Calculated properties

tetragonal Rh$_2$FeMg (space group #123) by DFT (r2SCAN) → bulk modulus 162 GPa
La2TiRh4Ge3 (space group P-4m2) by DFT (r2SCAN) → bulk modulus 139 GPa